Computed values

Zr₂Ti₂CrN₅ in No. 8, spins up-up-down by r2SCAN-L (remark: doubtful: it includes the strain energy of another functional's geometry) -> relative energy (ferromagnetic start = 0) 69.26 meV per Cr atom
CrNiSi in No. 62, spins 90° spiral by LDA (remark: doubtful: it includes the strain energy of another functional's geometry) -> relative energy (ferromagnetic start = 0) 22.57 meV per Cr atom
BaCuCrAs₂ in No. 119, spins up-up-down by HSE06 (remark: doubtful) -> relative energy (ferromagnetic start = 0) 319.3 meV per Cr atom
Pd₂CrTe₄ in No. 12, spins up-down-up-down by r2SCAN (remark: doubtful) -> relative energy (ferromagnetic start = 0) -11.71 meV per Cr atom
Cr₂Al in No. 164, spins up-up-down by HSE06 (remark: doubtful: it includes the strain energy of another functional's geometry) -> relative energy (ferromagnetic start = 0) -0.001 meV per Cr atom